Computed values

formula & symmetry & case & theory & theoretical band gap [eV] \\
\hline
SrCaPCl & Pmmm & using the SrCaPBr cell parameters & WC & 0.15 \\
Cd3ZnSeTe3 & R3m & at 1 GPa & r²SCAN & 0.89 \\